surface reaction Si3H8* → SiH3SiH2SiH2* + H* over NiSi(111) (Ni/Si termination) at an iPr-amd coverage of 1.3 per nm², 1.54 nm² cell, iPr-amd: N,N'-diisopropylacetamidinate by harmonic transition-state theory on optB88-vdW//rev-vdW-DF2 (remark: the same calculation in rev-vdW-DF2 missed its lab check on clean surfaces' barriers; an adsorbed state may be short-lived; only a state on top of the layer, and a chemisorbed one may have been missed; it may split as it lands; getting through the layer probably has a higher barrier) → log10(k1/s⁻¹), forward step, T = 200 °C 9.7, log10(k1/s⁻¹), forward step, T = 300 °C 10.0, log10(k1/s⁻¹), forward step, T = 400 °C 10.3
reaction MoH2Cp2* + H* → MoH2(Cp)* + CpH* on Mo(110) precovered with 11.4 H per nm², supercell area of 1.75 nm² by harmonic transition-state theory on RPBE//rev-vdW-DF2 (remark: an adsorbate's ring lies on the surface, and has nearly left its metal; an adsorbed state may be short-lived; the barrier may be far too high, as the path may not begin at the reactant's lowest pose; the barrier may be too low, as DFT didn't follow the whole path; DFT didn't follow the whole path; may be too fast, as any rise to the separated fragments isn't counted) → log10 k_fwd (s⁻¹ per site, unit coverages) at 200 °C -7.2, log10 k_fwd (s⁻¹ per site, unit coverages) at 300 °C -3.6, log10 k_fwd (s⁻¹ per site, unit coverages) at 400 °C -1.1
reaction Cu(hfac)(cod)* → Cu(hfac)* + cod* on Al-terminated θ-CuAl2(001) precovered with 3.8 C2H5 per nm², 1.83 nm² cell, cod: 1,5-cyclooctadiene, hfac: hexafluoroacetylacetonate by harmonic transition-state theory on r2SCAN+rVV10//rev-vdW-DF2 (remark: the same calculation in rev-vdW-DF2 missed its lab check on clean surfaces' barriers; the layer rearranges into a higher form than its reference, and a lower one may exist; an adsorbed state may be short-lived; it may split as it lands; the surface itself rearranges; may be too fast, as any rise to the separated fragments isn't counted; further bonds break past the saddle) → log10(k1/s⁻¹), forward step, T = 200 °C 4.9, log10(k1/s⁻¹), forward step, T = 300 °C 6.5, log10(k1/s⁻¹), forward step, T = 400 °C 7.6
reaction Si2Cl6* → SiCl2SiCl3* + Cl* on Si-terminated IrSi(011) (axes b < a < c) precovered with 7.6 Cl per nm², supercell area of 1.57 nm² by harmonic transition-state theory on rev-vdW-DF2 (remark: this method missed its lab check on clean surfaces' barriers; the layer rearranges into a higher form than its reference, and a lower one may exist; may be too fast, as any rise to the separated fragments isn't counted) → log10(k1/s⁻¹), forward step, T = 200 °C -14.2, log10(k1/s⁻¹), forward step, T = 300 °C -9.7, log10(k1/s⁻¹), forward step, T = 400 °C -6.5, log10 of the unblocked reaction probability per gas-surface encounter at 300 °C (no blocking by the layer) -23.3
reaction Hf(NH2)CpCl3* → HfCp(NH)Cl3* + H* on Hf/N-terminated HfN(100) by harmonic transition-state theory on rev-vdW-DF2 (remark: this method missed its lab check on barriers) → log10(k1/s⁻¹), forward step, T = 200 °C 3.1, log10(k1/s⁻¹), forward step, T = 300 °C 4.7, log10(k1/s⁻¹), forward step, T = 400 °C 5.9, log10 kb (s⁻¹ per site, unit coverages) at 300 °C -2.5
ring opening of adsorbed cyclo[C(O)CHCHCHCHCH] to CHCHCHCHCHCO* on Rh(100) by harmonic transition-state theory on optB88-vdW//rev-vdW-DF2 (remark: the same calculation in rev-vdW-DF2 missed its lab check on barriers) → log10(k1/s⁻¹), forward step, T = 200 °C 2.5, log10(k1/s⁻¹), forward step, T = 300 °C 4.4, log10(k1/s⁻¹), forward step, T = 400 °C 5.7, log₁₀ of the backward rate constant kb (s⁻¹) at 300 °C 7.1
surface decomposition of Al(CH3)2Cl* to Al(CH3)2* + Cl* on the Al termination of NiAl(100) by harmonic transition-state theory on optB88-vdW//rev-vdW-DF2 (remark: the same calculation in rev-vdW-DF2 missed its lab check on barriers; it probably has a faster way to split) → log10(k1/s⁻¹), forward step, T = 200 °C 11.1, log10(k1/s⁻¹), forward step, T = 300 °C 11.4, log10(k1/s⁻¹), forward step, T = 400 °C 11.6, log10 kb (s⁻¹ per site, unit coverages) at 300 °C 9.8, log10 of the fraction of gas-phase collisions with the surface that lead to reaction at 300 °C 0.0
the reaction Hacac* → acac* + H* on Al/Ru-terminated RuAl(110), Hacac: acetylacetone (enol), acac: acetylacetonate by harmonic transition-state theory on rev-vdW-DF2 (remark: this method missed its lab check on barriers) → log10(k1/s⁻¹), forward step, T = 200 °C 10.8, log10(k1/s⁻¹), forward step, T = 300 °C 11.2, log10(k1/s⁻¹), forward step, T = 400 °C 11.5, log10 kb (s⁻¹ per site, unit coverages) at 300 °C 3.2, log10 of the fraction of gas-phase collisions with the surface that lead to reaction at 300 °C 0.0
reaction CH4* → CH3* + H* on Si-terminated tetragonal MoSi2(112) precovered with 6.5 CH3 per nm², supercell area of 1.24 nm² by harmonic transition-state theory on optB88-vdW//rev-vdW-DF2 (remark: the same calculation in rev-vdW-DF2 missed its lab check on clean surfaces' barriers; the surface itself rearranges; the layer has a lower arrangement that the search missed; may include a further rebuilding of the surface) → log10(k1/s⁻¹), forward step, T = 200 °C -10.6, log10(k1/s⁻¹), forward step, T = 300 °C -6.9, log10(k1/s⁻¹), forward step, T = 400 °C -4.3
reaction RuCl2(CO)3* → RuCl(CO)3* + Cl* on Ru/Si-terminated CsCl-type RuSi(110) precovered with 5.1 Cl per nm², supercell area of 0.97 nm² by harmonic transition-state theory on rev-vdW-DF2 (remark: this method missed its lab check on clean surfaces' barriers; the surface itself rearranges; an adsorbed state may be short-lived; the layer rearranges into a higher form than its reference, and a lower one may exist; may be too fast, as any rise to the separated fragments isn't counted) → log10(k1/s⁻¹), forward step, T = 200 °C 10.4, log10(k1/s⁻¹), forward step, T = 300 °C 10.9, log10(k1/s⁻¹), forward step, T = 400 °C 11.3
the reaction Ru(dmpd)2* → Ru(dmpd)* + dmpd* on Ru(0001) precovered with 7.5 NH per nm², 1.59 nm² cell, dmpd: 2,4-dimethylpentadienyl by harmonic transition-state theory on RPBE//rev-vdW-DF2 (remark: the layer has a lower arrangement that the search missed; the saddle has no imaginary mode on a rigid slab; the saddle is mainly another motion than the bond's breaking; may be too fast, as any rise to the separated fragments isn't counted; the reactant is unbound in this method, so this means little) → log10(k1/s⁻¹), forward step, T = 200 °C -20.2, log10(k1/s⁻¹), forward step, T = 300 °C -14.6, log10(k1/s⁻¹), forward step, T = 400 °C -10.7
W(CH3)6* → W(CH2)(CH3)5* + H* on tetragonal WSi2(112), Si-terminated, 4.8 CH3 nm⁻² precoverage, supercell area of 1.24 nm² by harmonic transition-state theory on r2SCAN+rVV10//rev-vdW-DF2 (remark: the same calculation in rev-vdW-DF2 missed its lab check on clean surfaces' barriers; a lower path, on which other bonds change too, may exist; may be too fast, as any rise to the separated fragments isn't counted) → log10(k1/s⁻¹), forward step, T = 200 °C -10.5, log10(k1/s⁻¹), forward step, T = 300 °C -6.4, log10(k1/s⁻¹), forward step, T = 400 °C -3.5, log10 of the unblocked reaction probability per gas-surface encounter at 300 °C (no blocking by the layer) -20.1
the reaction IrCl3* → IrCl2* + Cl* on Ir(111) precovered with 7.8 CH3 per nm², 1.03 nm² cell by harmonic transition-state theory on optB88-vdW//rev-vdW-DF2 (remark: the same calculation in rev-vdW-DF2 missed its lab check on clean surfaces' barriers; may be too fast, as any rise to the separated fragments isn't counted) → log10(k1/s⁻¹), forward step, T = 200 °C 7.9, log10(k1/s⁻¹), forward step, T = 300 °C 8.8, log10(k1/s⁻¹), forward step, T = 400 °C 9.5, log10 of the unblocked reaction probability per gas-surface encounter at 300 °C (no blocking by the layer) 0.0
TaF5(ads) → TaF4(ads) + F(ads) on TaSi2(10-12) (Si termination, I precoverage 6.5 nm⁻²), supercell area of 1.53 nm² by harmonic transition-state theory on optB88-vdW//rev-vdW-DF2 (remark: the same calculation in rev-vdW-DF2 missed its lab check on clean surfaces' barriers; the surface itself rearranges; an adsorbed state may be short-lived; the search may have missed a lower arrangement of the layer; may be too fast, as any rise to the separated fragments isn't counted) → log10(k1/s⁻¹), forward step, T = 200 °C -3.6, log10(k1/s⁻¹), forward step, T = 300 °C -0.9, log10(k1/s⁻¹), forward step, T = 400 °C 1.0
bond scission of adsorbed SiBr2CH3 that gives CH3* and SiBr2* on the Si-terminated (110) surface of Mo5Si3 by harmonic transition-state theory on r2SCAN+rVV10//rev-vdW-DF2 (remark: the same calculation in rev-vdW-DF2 missed its lab check on barriers) → log10(k1/s⁻¹), forward step, T = 200 °C 0.6, log10(k1/s⁻¹), forward step, T = 300 °C 2.7, log10(k1/s⁻¹), forward step, T = 400 °C 4.3, log10 kb (s⁻¹ per site, unit coverages) at 300 °C 0.8
POF3(a) → PF3(a) + O(a) on the Pt(111) facet by harmonic transition-state theory on optB88-vdW//rev-vdW-DF2 (remark: the same calculation in rev-vdW-DF2 missed its lab check on barriers; the barrier may be too low, as DFT didn't follow the whole path) → log10(k1/s⁻¹), forward step, T = 200 °C 3.6, log10(k1/s⁻¹), forward step, T = 300 °C 4.9, log10(k1/s⁻¹), forward step, T = 400 °C 5.8, log10 kb (s⁻¹ per site, unit coverages) at 300 °C 6.7, log10 of the fraction of gas-phase collisions with the surface that lead to reaction at 300 °C -7.5